We ran rVV10+SOC on MgZnTh2N4 in Pmm2 and found that its formation enthalpy is -1.14 eV per atom.

We ran optB86b-vdW on KLi2AsS4 in I-42m (remark: doubtful: it includes the strain energy of another functional's geometry) and found that its formation enthalpy is -0.98 eV per atom.